Computed values

Calculations on the (B_C + Vac_C) complex in 4H-SiC (4H polytype, charge 0, spin 1/2, on the quasi-cubic site of C and the quasi-cubic site of C, about C1 symmetry, nucleus: C with 4 Si at 1.87 to 1.88 Å, 4.87 Å from the atom with the most spin) with r2SCAN on HSE06 geometries (remark: in a test radical the isotropic part was over 25% off the all-electron value) yield an isotropic ¹³C hyperfine coupling constant of 24.9 MHz and a dipolar ¹³C hyperfine coupling constant T (A∥ = a_iso + 2T) of 3.57 MHz.